Calculated properties

formula; symmetry; functional; result
ScTi₁₅N₁₆S₈; P3m1; r2SCAN; ΔEf -1.60 eV atom⁻¹
LaRhCuZn; Pmma; r2SCAN+rVV10; calculated band-gap energy 0.00 eV
BaV₂O₂F₈; P1̄; a learned potential, harmonic, on a structure that the potential relaxed and DFT didn't; "lowest zone-center optical phonon frequency (MLIP, imaginary shown as negative) 34 cm-1; MLIP highest zone-center phonon frequency without the non-analytical correction 1085 cm-1; lowest cell-doubling zone-boundary phonon frequency (MLIP, imaginary modes shown as negative) -7 cm-1; MLIP maximum phonon frequency 1086 cm-1"
Co₃O₂(TeO₃); P1; r2SCAN+U+rVV10; average volume per atom 11.7 Å³/atom
MnScN₂; P4/mmm; r2SCAN; "largest atomic magnetic moment 3.53 μB; magnetic polarization J 0.00 T; absolute value of the spin polarization at EF 0.00 %; magnetic energy difference ΔE = E_other − EFM (lowest-energy other order) -38 meV per magnetic atom"
Cr₆CN₃; R3; PBEsol; "modulus of rigidity (G) 140 GPa; E 366 GPa"
Hg₂TeI₂(112) surface; I4̄2d; r2SCAN+rVV10; surface energy 0.15 J/m²
CaZnS2; Cmc21; r2SCAN; "modulus of rigidity (G) 32 GPa; E 81 GPa"